Q: What does HISS give for the (010) surface of gadolinium niobate (C2/c, #15) (slab thickness = 16.5 Å)?
A: The highest spin magnetic moment among all atomic sites is 6.937 μB.

Task: estimate the HSE06 result for BaEuH2Cl2 (Imma, #74).
Answer: highest spin magnetic moment among all atomic sites 6.864 μB and enthalpy of mixing ΔH_mix from the P4/nmm end members EuHCl and BaHCl 14.31 meV atom⁻¹

Q: What does HSE06 give for the (100) surface of ErAgTe2 (P-421m) (3.5 Å film)?
A: The highest spin magnetic moment among all atomic sites is 2.888 μB.

Q: What does vdW-DF2 give for the (10-10) surface of KFeMo2O8 (P-3m1, #164) (slab thickness = 14.8 Å)?
A: The highest spin magnetic moment among all atomic sites is 1.295 μB.

Q: What does r²SCAN give for the (010) surface of AgCoF4 (Cmmm, #65) (slab thickness = 14.5 Å) (remark: not the ground state)?
A: The highest spin magnetic moment among all atomic sites is 3.124 μB.

Q: What does PBEsol give for iron dititanate (Cmcm, #63)?
A: The highest spin magnetic moment among all atomic sites is 3.420 μB.

Task: estimate the WC result for substitutional Ca on the Ba site (Ca_Ba) (site 2 of 2) in Ba3ZrFe2O9 (P-3m1, #164) (1/9 substitution) (remark: doubtful: the cells may differ in a second way, such as a distortion that only some of them made, so their differences needn't come from the stated change).
Answer: highest spin magnetic moment among all atomic sites 3.735 μB

Task: estimate the EV93 result for AgCoCl3 (Cmc2_1, #36) (remark: not the ground state).
Answer: highest spin magnetic moment among all atomic sites 2.518 μB